Relaxed structures from a DFT study of the reaction O-W(NtBu)2(NMe2)* + H2S → O-W(NtBu)2(SH)* + HNMe2 (co-reactant's ligand exchange; following O-H* + W(NtBu)2(NMe2)2 → O-W(NtBu)2(NMe2)* + HNMe2; the grafted W is bonded to one O of the surface) on α-cristobalite SiO2(101) with 4.9 single silanols per nm²

They can include metastable forms, forms that only their symmetry keeps from distorting, and reference structures, such as a clean host or a free molecule. Many lattices were held, and may come from another functional. Learned potentials proposed many of the starting structures, and made any amorphous part.

A slab (8 C, 34 H, 2 N, 64 O, 1 S, 32 Si and 1 W atoms), relaxed in r2SCAN+rVV10 with the first 40 atoms held:
142
Lattice="12.8567 0 0 -2.0524 12.6918 0 0 0 27.5" pbc="T T F"
H 7.08 2.814 6
H 3.353 5.987 6
H -0.375 9.16 6
H 8.755 12.333 6
H 1.73 0.184 6.474
H 10.859 3.357 6.474
H 7.132 6.53 6.474
H 3.405 9.703 6.474
O 5.86 1.102 7.332
O 2.133 4.275 7.332
O 11.262 7.448 7.332
O 7.535 10.621 7.332
Si 6.589 2.542 7.355
Si 2.862 5.715 7.355
Si -0.866 8.888 7.355
Si 8.264 12.061 7.355
Si 2.254 0.295 7.843
O 9.267 0.518 7.773
Si 11.383 3.467 7.843
O 5.539 3.691 7.773
Si 7.656 6.64 7.843
O 1.812 6.864 7.773
Si 3.929 9.813 7.843
O 10.941 10.037 7.773
O 0 2.816 7.898
O 9.129 5.989 7.898
O 5.402 9.162 7.898
O 1.675 12.335 7.898
Si 5.232 0.017 8.345
O 2.383 1.84 8.29
Si 1.505 3.19 8.345
O 11.512 5.013 8.29
Si 10.634 6.363 8.345
O 7.785 8.186 8.29
Si 6.907 9.536 8.345
O 4.058 11.358 8.29
O 7.806 2.577 8.414
O 4.078 5.75 8.414
O 0.351 8.923 8.414
O 9.481 12.096 8.414
Si 10.774 11.237 8.848
Si 9.108 1.719 8.855
O 10.409 2.677 8.865
Si 5.379 4.893 8.853
O 6.681 5.848 8.865
Si 1.651 8.066 8.853
O 2.954 9.021 8.866
O -0.774 12.186 8.869
O 5.242 0.64 9.84
O 1.525 3.827 9.824
O 10.675 7.008 9.821
O 6.931 10.181 9.823
O 10.506 10.651 10.327
O 8.942 1.148 10.359
O 5.19 4.323 10.355
O 1.465 7.491 10.353
O 0.132 2.105 11.244
O 9.239 5.298 11.198
O 5.489 8.492 11.214
Si 4.605 0.385 11.303
Si 0.877 3.545 11.27
Si 10.003 6.725 11.253
Si 6.274 9.91 11.265
O 1.756 11.663 11.254
O -0.171 4.726 11.62
O 8.959 7.906 11.596
O 5.251 11.103 11.629
O 3.602 1.595 11.68
Si 11.044 10.803 11.844
Si 9.425 1.347 11.895
Si 5.685 4.528 11.885
Si 1.936 7.683 11.892
O -0.344 10.145 11.939
O 10.898 0.737 12.147
O 7.16 3.917 12.11
O 3.416 7.085 12.131
O 9.537 2.911 12.29
O 5.8 6.093 12.273
O 2.033 9.242 12.304
Si 1.157 10.6 12.322
O -1.659 12.356 12.262
O 5.776 0.374 12.42
Si 12.458 1.067 12.381
O 2.046 3.593 12.382
Si 8.706 4.29 12.358
O 11.157 6.741 12.388
Si 4.962 7.469 12.363
O 7.44 9.911 12.386
Si -0.383 5.872 12.746
Si 8.745 9.029 12.746
O 8.366 0.567 12.833
Si 3.37 2.756 12.792
O 4.651 3.743 12.847
O 0.893 6.861 12.819
O 10.03 10.01 12.828
Si 5.066 12.233 12.78
O -0.138 1.732 13.848
O 8.919 5.022 13.804
O 5.173 8.183 13.817
O 1.21 11.313 13.763
H 6.084 8.2 14.146
H 0.778 1.692 14.167
O 2.988 2.15 14.245
H 9.818 4.966 14.162
O -0.731 5.184 14.183
H 8.678 7.375 14.249
O 8.404 8.298 14.162
O 4.908 11.541 14.242
H 4.757 10.588 14.271
H -0.321 4.332 14.375
H 3.66 1.724 14.81
H 2.987 7.649 15.04
H 10.329 11.931 15.192
H 1.271 7.452 15.455
H 10.542 10.255 15.731
W 1.391 11.373 15.654
C 2.284 7.499 15.861
H 3.841 12.689 15.936
C 10.346 11.276 16.066
N 2.131 9.879 16.198
H 2.511 6.541 16.34
S 4.74 0.485 16.44
N -0.165 11.714 16.382
H 9.36 11.303 16.54
H 0.338 1.149 16.602
H 4.541 8.865 16.606
C 2.402 8.638 16.878
C -1.437 11.736 17.057
C 3.832 8.715 17.424
C 0.361 0.497 17.478
H 0.392 8.347 17.622
H 4.088 7.786 17.941
H 12.257 0.573 17.993
C 1.406 8.429 18.019
H -1.27 9.788 17.996
H 3.928 9.546 18.127
H 1.149 0.841 18.153
C -1.418 10.829 18.288
H 1.639 7.508 18.561
H 1.438 9.267 18.719
H 10.487 10.904 18.821
H -0.613 11.118 18.967

A slab (8 C, 34 H, 2 N, 64 O, 1 S, 32 Si and 1 W atoms), relaxed in r2SCAN+rVV10 with the first 40 atoms held:
142
Lattice="12.8567 0 0 -2.0524 12.6918 0 0 0 27.5" pbc="T T F"
H 7.08 2.814 6
H 3.353 5.987 6
H -0.375 9.16 6
H 8.755 12.333 6
H 1.73 0.184 6.474
H 10.859 3.357 6.474
H 7.132 6.53 6.474
H 3.405 9.703 6.474
O 5.86 1.102 7.332
O 2.133 4.275 7.332
O 11.262 7.448 7.332
O 7.535 10.621 7.332
Si 6.589 2.542 7.355
Si 2.862 5.715 7.355
Si -0.866 8.888 7.355
Si 8.264 12.061 7.355
Si 2.254 0.295 7.843
O 9.267 0.518 7.773
Si 11.383 3.467 7.843
O 5.539 3.691 7.773
Si 7.656 6.64 7.843
O 1.812 6.864 7.773
Si 3.929 9.813 7.843
O 10.941 10.037 7.773
O 0 2.816 7.898
O 9.129 5.989 7.898
O 5.402 9.162 7.898
O 1.675 12.335 7.898
Si 5.232 0.017 8.345
O 2.383 1.84 8.29
Si 1.505 3.19 8.345
O 11.512 5.013 8.29
Si 10.634 6.363 8.345
O 7.785 8.186 8.29
Si 6.907 9.536 8.345
O 4.058 11.358 8.29
O 7.806 2.577 8.414
O 4.078 5.75 8.414
O 0.351 8.923 8.414
O 9.481 12.096 8.414
Si 10.772 11.237 8.846
Si 9.107 1.719 8.855
O 10.409 2.676 8.865
Si 5.379 4.893 8.853
O 6.682 5.848 8.865
Si 1.651 8.066 8.856
O 2.955 9.021 8.866
O -0.774 12.185 8.87
O 5.248 0.646 9.837
O 1.527 3.815 9.83
O 10.675 7.006 9.822
O 6.941 10.184 9.819
O 10.489 10.648 10.322
O 8.933 1.147 10.358
O 5.192 4.323 10.354
O 1.469 7.503 10.362
O 9.265 5.276 11.202
O 5.507 8.478 11.197
O 1.773 11.646 11.223
Si 4.609 0.375 11.297
O 0.129 2.098 11.257
Si 0.885 3.532 11.279
Si 10.014 6.712 11.257
Si 6.283 9.902 11.259
O -0.153 4.723 11.628
O 8.957 7.88 11.608
O 5.252 11.086 11.622
O 3.6 1.576 11.684
Si 11.042 10.79 11.832
Si 9.419 1.328 11.895
Si 5.69 4.523 11.883
Si 1.94 7.692 11.902
O -0.343 10.135 11.897
O 10.894 0.716 12.131
O 7.168 3.918 12.104
O 3.424 7.106 12.14
O 9.534 2.888 12.304
O 5.797 6.086 12.28
O 2.023 9.249 12.333
Si 1.147 10.608 12.3
O -1.661 12.34 12.261
O 5.778 0.363 12.416
Si 12.452 1.049 12.381
O 2.054 3.573 12.392
Si 8.715 4.276 12.361
O 11.174 6.74 12.386
Si 4.977 7.472 12.359
O 7.45 9.905 12.379
Si 8.749 9.016 12.745
O 8.366 0.539 12.832
Si 3.381 2.739 12.798
O 4.661 3.728 12.841
Si -0.369 5.869 12.751
O 0.909 6.858 12.835
O 10.042 9.987 12.822
Si 5.059 12.21 12.777
O 1.156 11.37 13.716
O 8.927 5.01 13.806
O 5.211 8.203 13.801
O -0.16 1.7 13.856
H 6.122 8.194 14.131
H 0.728 1.58 14.226
H 9.825 4.955 14.165
O -0.727 5.179 14.186
O 8.397 8.3 14.168
H 4.86 10.528 14.231
O 4.868 11.495 14.224
O 3.025 2.139 14.258
H 8.681 7.382 14.269
H -0.306 4.335 14.384
H 3.707 1.728 14.818
H 10.047 11.739 15.139
H 2.922 7.709 15.215
H 0.426 7.651 15.414
W 1.194 11.427 15.615
H 10.52 10.152 15.773
H 3.74 12.508 16.045
C 10.195 11.158 16.053
N 1.691 9.862 16.213
N -0.379 11.915 16.223
C 3.007 7.849 16.295
H 12.649 1.138 16.391
S 4.664 0.396 16.504
C 0.514 7.767 16.497
H 3.911 8.431 16.49
H 9.238 11.081 16.577
H 3.114 6.867 16.766
C 1.772 8.568 16.843
H 0.564 6.771 16.947
H -0.382 8.273 16.867
C -1.621 11.83 16.953
C -0.011 0.565 17.3
H 11.928 0.533 17.893
H 0.762 1.074 17.881
H -1.102 10.003 17.997
C -1.417 11.021 18.235
C 1.897 8.76 18.357
H 2.779 9.361 18.591
H 1.018 9.272 18.754
H 10.507 10.97 18.805
H 1.992 7.79 18.852
H -0.649 11.483 18.861

A slab (8 C, 34 H, 2 N, 64 O, 1 S, 32 Si and 1 W atoms), relaxed in r2SCAN+rVV10 with the first 40 atoms held:
142
Lattice="12.8567 0 0 -2.0524 12.6918 0 0 0 27.5" pbc="T T F"
H 7.08 2.814 6
H 3.353 5.987 6
H -0.375 9.16 6
H 8.755 12.333 6
H 1.73 0.184 6.474
H 10.859 3.357 6.474
H 7.132 6.53 6.474
H 3.405 9.703 6.474
O 5.86 1.102 7.332
O 2.133 4.275 7.332
O 11.262 7.448 7.332
O 7.535 10.621 7.332
Si 6.589 2.542 7.355
Si 2.862 5.715 7.355
Si -0.866 8.888 7.355
Si 8.264 12.061 7.355
Si 2.254 0.295 7.843
O 9.267 0.518 7.773
Si 11.383 3.467 7.843
O 5.539 3.691 7.773
Si 7.656 6.64 7.843
O 1.812 6.864 7.773
Si 3.929 9.813 7.843
O 10.941 10.037 7.773
O 0 2.816 7.898
O 9.129 5.989 7.898
O 5.402 9.162 7.898
O 1.675 12.335 7.898
Si 5.232 0.017 8.345
O 2.383 1.84 8.29
Si 1.505 3.19 8.345
O 11.512 5.013 8.29
Si 10.634 6.363 8.345
O 7.785 8.186 8.29
Si 6.907 9.536 8.345
O 4.058 11.358 8.29
O 7.806 2.577 8.414
O 4.078 5.75 8.414
O 0.351 8.923 8.414
O 9.481 12.096 8.414
Si 10.772 11.237 8.846
Si 9.108 1.719 8.855
O 10.409 2.677 8.865
Si 5.379 4.893 8.853
O 6.682 5.847 8.865
Si 1.652 8.066 8.854
O 2.954 9.022 8.866
O -0.773 12.184 8.869
O 5.245 0.635 9.842
O 1.528 3.824 9.826
O 10.677 7.004 9.823
O 6.936 10.182 9.821
O 10.487 10.651 10.322
O 8.939 1.149 10.359
O 5.19 4.323 10.355
O 1.471 7.492 10.355
O 0.144 2.091 11.238
O 9.254 5.279 11.196
O 5.498 8.482 11.203
Si 4.614 0.376 11.308
Si 0.886 3.533 11.272
Si 10.011 6.71 11.255
Si 6.28 9.902 11.262
O 1.768 11.653 11.26
O -0.163 4.711 11.628
O 8.958 7.883 11.602
O 5.256 11.091 11.632
O 3.609 1.583 11.689
Si 11.041 10.789 11.832
Si 9.427 1.335 11.895
Si 5.688 4.523 11.884
Si 1.941 7.682 11.895
O -0.346 10.129 11.892
O 10.904 0.728 12.134
O 7.165 3.912 12.104
O 3.424 7.092 12.139
O 9.537 2.896 12.302
O 5.804 6.087 12.276
O 2.026 9.239 12.319
Si 1.143 10.591 12.312
O -1.658 12.339 12.263
O 5.786 0.367 12.425
Si 12.464 1.054 12.373
O 2.055 3.581 12.385
Si 8.71 4.279 12.358
O 11.165 6.729 12.39
Si 4.973 7.468 12.361
O 7.449 9.901 12.381
Si 8.75 9.013 12.743
O 8.377 0.546 12.835
Si 3.379 2.745 12.799
O 4.658 3.736 12.848
Si -0.374 5.861 12.75
O 0.902 6.852 12.82
O 10.041 9.986 12.821
Si 5.07 12.217 12.786
O -0.137 1.726 13.838
O 8.919 5.017 13.802
O 5.209 8.195 13.806
O 1.137 11.305 13.754
H 6.122 8.187 14.132
H 0.766 1.644 14.185
H 9.815 4.957 14.166
O -0.717 5.177 14.19
O 8.404 8.291 14.163
H 4.849 10.547 14.247
O 4.898 11.512 14.24
O 3 2.144 14.255
H 8.678 7.368 14.255
H -0.311 4.322 14.377
H 3.653 1.685 14.811
H 1.984 7.392 15.05
H 9.989 12.145 15.082
H 10.173 10.446 15.56
H 3.522 8.017 15.67
W 1.106 11.329 15.652
C 10.008 11.46 15.932
C 2.567 7.574 15.956
H 3.637 12.444 16.086
N -0.477 11.819 16.233
H -0.178 7.812 16.332
N 1.632 9.774 16.258
H 2.757 6.612 16.44
H 9.034 11.494 16.428
S 4.549 0.319 16.536
H 0.076 1.291 16.545
C 1.798 8.497 16.906
C -1.746 11.856 16.917
C 0.435 7.886 17.235
C 0.098 0.606 17.396
H 0.565 6.881 17.646
H 11.193 9.867 17.764
H 12.003 0.686 17.928
H -0.09 8.496 17.971
H 3.573 9.167 17.959
H 0.904 0.906 18.07
C -1.74 10.898 18.11
C 2.601 8.725 18.191
H 2.764 7.774 18.705
H 10.188 11.001 18.679
H -0.898 11.111 18.773
H 2.065 9.4 18.861

A slab (8 C, 34 H, 2 N, 64 O, 1 S, 32 Si and 1 W atoms), relaxed in r2SCAN+rVV10 with the first 40 atoms held:
142
Lattice="12.8567 0 0 -2.0524 12.6918 0 0 0 27.5" pbc="T T F"
H 7.08 2.814 6
H 3.353 5.987 6
H -0.375 9.16 6
H 8.755 12.333 6
H 1.73 0.184 6.474
H 10.859 3.357 6.474
H 7.132 6.53 6.474
H 3.405 9.703 6.474
O 5.86 1.102 7.332
O 2.133 4.275 7.332
O 11.262 7.448 7.332
O 7.535 10.621 7.332
Si 6.589 2.542 7.355
Si 2.862 5.715 7.355
Si -0.866 8.888 7.355
Si 8.264 12.061 7.355
Si 2.254 0.294 7.843
O 9.266 0.518 7.774
Si 11.383 3.467 7.843
O 5.539 3.691 7.774
Si 7.656 6.64 7.843
O 1.812 6.864 7.774
Si 3.929 9.813 7.843
O 10.942 10.037 7.774
O 0 2.816 7.898
O 9.129 5.989 7.898
O 5.402 9.162 7.898
O 1.675 12.335 7.898
Si 5.232 0.017 8.345
O 2.383 1.84 8.29
Si 1.505 3.19 8.345
O 11.512 5.013 8.29
Si 10.634 6.363 8.345
O 7.785 8.186 8.29
Si 6.907 9.536 8.345
O 4.058 11.358 8.29
O 7.806 2.577 8.414
O 4.078 5.75 8.414
O 0.351 8.923 8.414
O 9.48 12.096 8.414
Si 10.773 11.239 8.849
Si 9.104 1.719 8.851
O 10.409 2.671 8.867
Si 5.38 4.893 8.853
O 6.682 5.85 8.866
Si 1.652 8.067 8.855
O 2.956 9.02 8.868
O -0.773 12.186 8.87
O 5.255 0.652 9.835
O 1.532 3.803 9.835
O 10.683 7.001 9.825
O 6.958 10.176 9.821
O 8.885 1.145 10.343
O 10.508 10.669 10.338
O 5.201 4.323 10.354
O 1.462 7.508 10.363
O 9.295 5.262 11.216
O 5.533 8.454 11.196
O 1.787 11.633 11.191
Si 4.625 0.363 11.296
O 0.13 2.106 11.288
Si 0.91 3.527 11.295
Si 10.037 6.701 11.267
Si 6.3 9.882 11.257
O -0.121 4.727 11.637
O 8.981 7.87 11.622
O 5.26 11.061 11.607
O 3.613 1.55 11.71
Si 9.413 1.303 11.865
Si 5.708 4.508 11.882
Si 1.95 7.689 11.898
O -0.333 10.164 11.933
Si 11.047 10.809 11.854
O 10.885 0.663 12.011
O 7.19 3.907 12.096
O 3.434 7.095 12.113
O 9.552 2.857 12.295
O 5.81 6.07 12.293
O 2.038 9.246 12.335
Si 1.176 10.612 12.287
O -1.67 12.351 12.323
O 5.792 0.323 12.416
Si 12.411 1.05 12.38
O 2.09 3.572 12.393
Si 8.739 4.249 12.361
O 11.197 6.733 12.395
Si 4.985 7.452 12.352
O 7.462 9.888 12.383
O 8.378 0.516 12.825
Si 3.402 2.721 12.821
O 4.69 3.708 12.839
Si -0.345 5.865 12.765
O 0.926 6.866 12.845
Si 8.765 9.008 12.754
O 10.052 9.989 12.838
Si 5.079 12.177 12.771
O 1.235 11.392 13.699
O 12.543 1.746 13.843
O 8.949 4.966 13.816
O 5.185 8.187 13.8
H 6.091 8.193 14.143
H 9.851 4.917 14.167
O -0.688 5.168 14.198
O 8.42 8.296 14.18
H 4.834 10.491 14.204
O 4.94 11.451 14.215
O 3.077 2.161 14.293
H 8.704 7.378 14.28
H -0.302 4.298 14.361
H 0.179 1.259 14.523
H 3.677 1.575 14.799
H 6.698 1.182 15.216
H 1.056 7.688 15.431
H 5.605 2.55 15.52
H 3.403 8.544 15.622
W 1.124 11.67 15.563
C 6.202 1.766 15.994
N 4.295 0.262 16.053
H -1.631 11.361 16.216
S -0.947 12.517 16.293
N 1.401 10.157 16.376
C 0.926 7.805 16.509
H 6.972 2.248 16.603
H -0.129 8.007 16.714
C 3.274 8.669 16.699
H 4.637 11.877 16.738
C 5.332 0.86 16.871
H 1.199 6.864 16.994
C 1.806 8.944 17.038
H 3.906 9.494 17.037
H 3.605 7.751 17.192
H 3.983 2.449 17.484
C 4.133 12.459 17.513
C 4.623 1.692 17.946
H 3.507 11.792 18.111
H 6.941 0.216 18.165
C 1.616 9.116 18.547
H 4.001 1.051 18.575
H 5.361 2.195 18.575
H 0.573 9.343 18.778
H 2.239 9.931 18.922
H 1.896 8.196 19.068

A slab (8 C, 34 H, 2 N, 64 O, 1 S, 32 Si and 1 W atoms), relaxed in r2SCAN+rVV10 with the first 40 atoms held:
142
Lattice="12.8567 0 0 -2.0524 12.6918 0 0 0 27.5" pbc="T T F"
H 7.08 2.814 6
H 3.353 5.987 6
H -0.375 9.16 6
H 8.755 12.333 6
H 1.73 0.184 6.474
H 10.859 3.357 6.474
H 7.132 6.53 6.474
H 3.405 9.703 6.474
O 5.86 1.102 7.332
O 2.133 4.275 7.332
O 11.262 7.448 7.332
O 7.535 10.621 7.332
Si 6.589 2.542 7.355
Si 2.862 5.715 7.355
Si -0.866 8.888 7.355
Si 8.264 12.061 7.355
Si 2.254 0.295 7.843
O 9.267 0.518 7.773
Si 11.383 3.467 7.843
O 5.539 3.691 7.773
Si 7.656 6.64 7.843
O 1.812 6.864 7.773
Si 3.929 9.813 7.843
O 10.941 10.037 7.773
O 0 2.816 7.898
O 9.129 5.989 7.898
O 5.402 9.162 7.898
O 1.675 12.335 7.898
Si 5.232 0.017 8.345
O 2.383 1.84 8.29
Si 1.505 3.19 8.345
O 11.512 5.013 8.29
Si 10.634 6.363 8.345
O 7.785 8.186 8.29
Si 6.907 9.536 8.345
O 4.058 11.358 8.29
O 7.806 2.577 8.414
O 4.078 5.75 8.414
O 0.351 8.923 8.414
O 9.481 12.096 8.414
Si 10.775 11.238 8.849
Si 9.109 1.721 8.851
O 10.409 2.679 8.864
Si 5.379 4.89 8.851
O 6.68 5.848 8.866
Si 1.651 8.065 8.855
O 2.953 9.021 8.867
O -0.772 12.187 8.869
O 5.24 0.654 9.831
O 1.537 3.836 9.82
O 10.672 7.008 9.822
O 6.91 10.167 9.832
O 5.195 4.285 10.338
O 10.523 10.664 10.337
O 8.95 1.149 10.353
O 1.459 7.491 10.355
O 0.13 2.122 11.225
O 9.198 5.34 11.21
Si 4.601 0.403 11.291
Si 0.875 3.562 11.259
Si 9.994 6.75 11.257
O 5.474 8.534 11.303
Si 6.274 9.942 11.298
O 1.784 11.663 11.257
O -0.171 4.745 11.6
O 8.978 7.953 11.598
O 3.571 1.594 11.661
O 5.287 11.165 11.656
Si 9.438 1.377 11.882
Si 5.683 4.512 11.866
Si 1.937 7.672 11.894
Si 11.057 10.832 11.854
O -0.327 10.181 11.965
O 10.905 0.757 12.149
O 7.154 3.897 12.124
O 3.409 7.058 12.126
O 9.562 2.946 12.248
O 5.802 6.082 12.205
O 2.04 9.233 12.306
Si 1.187 10.6 12.323
O -1.645 12.388 12.265
O 5.772 0.437 12.405
Si 12.463 1.094 12.373
O 2.031 3.602 12.387
Si 8.695 4.303 12.356
O 11.15 6.745 12.391
Si 4.954 7.445 12.392
O 7.461 9.953 12.396
Si -0.388 5.875 12.742
O 8.375 0.628 12.832
Si 3.354 2.753 12.778
O 4.638 3.739 12.832
O 0.886 6.867 12.83
Si 8.761 9.066 12.758
O 10.048 10.047 12.845
Si 5.063 12.303 12.787
O -0.128 1.785 13.83
O 8.91 5.003 13.817
O 1.258 11.305 13.777
O 5.127 8.016 13.898
H 0.804 1.808 14.101
O 2.984 2.132 14.231
H 9.819 4.972 14.151
O -0.73 5.154 14.165
H 6.019 8.249 14.186
O 8.425 8.333 14.171
O 4.875 11.608 14.237
H -0.383 4.262 14.293
H 8.687 7.407 14.258
H 3.62 1.551 14.718
H 4.178 11.982 14.797
H 7.005 1.492 15.046
H 5.698 2.692 14.988
H 2.904 7.949 15.183
W 1.523 11.618 15.619
C 6.331 2.101 15.654
N 4.581 0.392 15.834
H 4.694 9.551 16.024
H 1.42 7.692 16.133
H 6.946 2.793 16.236
C 2.501 7.844 16.192
H 1.412 0.534 16.383
N 2.165 10.214 16.416
C 5.493 1.236 16.602
H 2.954 6.96 16.65
S -0.452 11.96 16.803
H 3.961 2.758 16.865
H 4.987 12.423 16.863
C 2.828 9.088 17.024
C 4.339 9.335 17.034
H 4.852 8.442 17.4
C 6.405 0.377 17.475
C 4.616 2.136 17.481
H 4.59 10.174 17.686
H 7.054 1.014 18.081
H 3.997 1.531 18.149
H 5.248 2.793 18.086
H 3.757 12.441 18.144
H 1.209 8.783 18.44
C 2.289 8.946 18.451
H 2.766 8.094 18.941
H 2.5 9.848 19.031
